With RPBE, we obtain for intergranular fluorine diffusion along the Σ3(111)[11̄0] symmetrical tilt boundary in fcc copper (remark: the same calculation in r2SCAN missed its lab check) an E_m(F_Cu–V_Cu) along [11̄0] of 0.82 eV, an E_m(F_Cu–V_Cu) along [112̄] of 0.82 eV, an E_m of interstitial F along [11̄0] of 0.20 eV and an E_m of interstitial F along [112̄] of 0.20 eV.